formula, symmetry, case, functional, remark, result
tetragonal VPd2Zn (110), "P4/mmm, no. 123", 7.7-Å-thick slab, r²SCAN, -, DOS within ~0.2 eV of E_F 0.620 states/eV per atom; near-E_F spin polarization 26.31 %; largest local magnetic moment (spin contribution) 2.318 μ_B
orthorhombic dihafnium nitride (Hf2N), "Pnnm, no. 58", "(001) surface plane, 8.0-Å-thick slab", PBEsol, -, surface formation energy 2.61 J/m^2
monoclinic Hf3Ta2Se10, "C2/m, no. 12", -, r²SCAN+D3(BJ), -, calculated band gap E_g 0.00 eV
wolframite-type MgMoO4, P2/c, "Fe substituting for Mo, 1 in 4", r²SCAN, -, unit cell dimension a 4.671 Å; cell length b 5.596 Å; c 4.882 Å; volume change per atom -2.302 %
trigonal CoAu2AgIn (11-20), "P3m1, no. 156", 6.5-Å-thick slab, r²SCAN, -, mean NN distance 2.659 Å; separation of the film's two opposite outermost atomic planes 4.975 Å; minimum nearest-neighbour distance 2.537 Å
Cr3Si4, I4/mmm, "(110) surface, 8.5 Å film", PET-OMat-S (machine-learned potential), -, surface formation energy 1.80 J/m^2
tetragonal Zr4Ti7MnV4, "I4mm, no. 107", -, MACE-MPA-0 (machine-learned potential), -, Debye characteristic temperature from elastic data 310.4 K
cubic ZrV4Mo, "F-43m, no. 216", "neutral molybdenum vacancy, 24 atoms/cell", HSE06, -, DOS within ~0.4 eV of E_F 0.823 states/eV per atom
L12 CrNi3, Pm-3m, "Mo substituting for Cr, 1 in 8", LDA (VWN), -, DOS within ~0.4 eV of E_F 1.182 states/eV per atom; near-E_F spin polarization 64.82 %; cell spin magnetic moment 16.86 μ_B; largest local magnetic moment (spin contribution) 2.108 μ_B
cubic LiSr4Fe3O12, "Im-3m, no. 229", -, HSE06, -, DOS within ~0.4 eV of E_F 0.249 states/eV per atom; largest local magnetic moment (spin contribution) 2.928 μ_B
hexagonal WMo4N5, "P-6m2, no. 187", "neutral nitrogen vacancy (site 2 of 3), 40-atom cell, μ_i = μ_i(pure element)", r²SCAN, -, E_form 0.23 eV
rhombohedral gallium(II) sulfide (GaS), "R-3m, no. 166", "titanium incorporated on the gallium sublattice, Ti doping level: 25%", r²SCAN+D3(BJ), "doubtful: the moment doesn't fit the electron count, so bands are partly filled on this k-mesh", cell spin magnetic moment 0.714 μ_B; largest local magnetic moment (spin contribution) 0.462 μ_B
tetragonal Ba2Hg, "I4/mmm, no. 139", "indium incorporated on the mercury sublattice, 1 out of 9", r²SCAN, -, DOS within ~0.4 eV of E_F 0.889 states/eV per atom
tetragonal ScZrTi2P2, "I4mm, no. 107", "chlorine incorporated on the phosphorus sublattice (next to 4 Sc, 4 Ti and 1 Zr), 1 out of 10", MACE-MPA-0 (machine-learned potential), -, ΔE_sub 2.28 eV
rhombohedral SrCaIrRh3, "R3m, no. 160", -, RPA@r²SCAN, -, formation energy referenced to the R-3m phases of Ca2IrRh3 and Sr2IrRh3 11.41 meV/atom
orthorhombic IrCo4Al5, "Cmmm, no. 65", -, PBEsol, -, formation energy per atom -0.67 eV per atom
cubic Ag3NbS4, "P-43m, no. 215", "zinc incorporated on the silver sublattice, 1 out of 12", PBEsol, -, ΔE_sub 0.14 eV
Ba3Sc2Bi4, C2/m, "neutral Bi vacancy (6-fold site), 27-atom cell, from the pure elements", HSE06, doubtful: it includes the strain energy of another functional's geometry, E_form 2.17 eV
monoclinic Zn8S3Te5, "Pm, no. 6", "copper incorporated on the zinc sublattice (site 6 of 8), 1 out of 16", PBEsol+D3(BJ), doubtful: it includes the strain energy of another functional's geometry, ΔE_sub 0.90 eV
tetragonal NbIr4Al5 (110), "P4/mmm, no. 123", 8.4-Å-thick slab, HSE06, doubtful: it includes the strain energy of another functional's geometry, surface formation energy 2.23 J/m^2
monoclinic AuCuNi3Sn2 (010), "Cm, no. 8", 7.8-Å-thick slab, r²SCAN, -, mean NN distance 2.451 Å; separation of the film's two opposite outermost atomic planes 6.201 Å; minimum nearest-neighbour distance 2.364 Å
triclinic In4Ga3Te6Se, "P-1, no. 2", "neutral tellurium vacancy (next to 2 Ga and 4 In), 28 atoms/cell", HSE06, -, DOS within ~0.4 eV of E_F 0.296 states/eV per atom
cubic plutonium monobismuthide (PuBi), "Fm-3m, no. 225", "yttrium incorporated on the plutonium sublattice, 1 out of 16", PBEsol, -, DOS within ~0.4 eV of E_F 3.616 states/eV per atom; near-E_F spin polarization 92.56 %; cell spin magnetic moment 76.22 μ_B; largest local magnetic moment (spin contribution) 4.968 μ_B
monoclinic SrGeN2 (001), "P21/c, no. 14", 13.1-Å-thick slab, r²SCAN+SOC, -, electron affinity (EA) 1.42 eV